Calculated properties

| crystal | space group | functional | gap slope with pressure [meV/GPa] | computed gap slope with log volume [eV] | computed least direct gap slope with log volume [eV] | hydrostatic bulk modulus [GPa] |
|---|---|---|---|---|---|---|
| C18H22N4O4 | P-1 | r2SCAN+rVV10 | -67.7 | 0.93 | 1.13 | 13.7 |